Simulation summary

At the MACE-MPA-0 (machine-learned potential) level, a free-standing 2D crystal of HfZrSeSTe2 shows an average two-dimensional elastic modulus E2D of 51.68 N/m.
At the DFT (PBEsol) level, CdFeO2 [Pmmm] (remark: doubtful: it includes the strain energy of another functional's geometry) shows a ΔEf of -0.8 eV/atom.